Q: What does r²SCAN give for the (11-20) surface of InAl3BAs5 [R3m] (5.9 Å film)?
A: The mean nearest-neighbour (NN) spacing is 2.318 Å, the slab thickness between the outermost nuclei is 4.984 Å and the shortest nearest-neighbor distance is 1.742 Å.

Q: What does r²SCAN give for a neutral In-on-Na antisite in NaCd2InS4 [I-42m] (32-atom cell)?
A: The average nearest-neighbor outward relaxation at the defect site is 0.162 Å and the largest displacement of a host atom is 0.174 Å.

Task: estimate the MS-PBEl result for trigonal TaTiC₂ [P3̄m1].
Answer: average DOS within approximately ±0.4 eV of the Fermi level 0.255 states/eV per atom

Task: estimate the DFT-LDA result for a nanosheet of triclinic SbBO₃ [P1̄] (2 layers).
Answer: effective mass of electrons 1.35 mₑ

Q: What does HSE give for rhombohedral ZnHgS₂ [R3m]?
A: The unit cell dimension a is 3.999 Å, the c lattice constant is 19.80 Å, the volumetric mass density is 5.999 g cm⁻³, the mean nearest-neighbour (NN) spacing is 2.402 Å and the shortest nearest-neighbor distance is 2.333 Å.

Q: What does r²SCAN give for a neutral Pt vacancy (next to 11 Pt and 1 Sb) in Pt8Sb [I4/mmm] (27-atom cell, Sb-rich)?
A: The formation enthalpy is 0.67 eV.

Task: estimate the MACE-MPA-0 (machine-learned potential) result for cubic AlCuCoRu [F4̄3m].
Answer: GH 68.69 GPa, VRH Young's modulus 182.6 GPa, elastic stiffness coefficient c11 222.0 GPa, elastic stiffness coefficient c12 156.5 GPa, elastic stiffness coefficient c44 112.2 GPa and ν (Hill average) 0.329

Q: What does HISS give for InGa2Al2N5 [Imm2]?
A: The calculated largest Eg near the Fermi energy is 3.865 eV and the calculated electronic gap between occupied and empty levels is 3.865 eV.